formula	system	functional	remark	core-level Hf 4f7/2 binding energy (from the vacuum level of the adsorbate-free surface, calibrated to one measured line) [eV]
hydroxylated monoclinic HfO2(-111), with 2.3 terminal OH and 2.3 bridging OH per nm²	surface Hf atom (bonded to 6 O, and to N of the adsorbate; 1.5 Å below the adsorbate-free surface's top heavy atom) beside intact adsorbed HfCp(NMe2)3, coverage 0.76 per nm²	PBEsol ΔSCF on r2SCAN+rVV10 geometries	its lab check passed, but had no case like this; its calibration, in a metal, may not carry over; less sure for a transition metal in a compound	21.07